Simulation summary

1. ZrHf₂S₂Se₄ in P3m1: PET-OMat-S+D3(BJ) (machine-learned potential) average volume per atom 23.4 Å³ per atom
2. TiNbCuAl3 in R3m: PET-OMAD-S (machine-learned potential) average volume per atom 14.8 Å³ per atom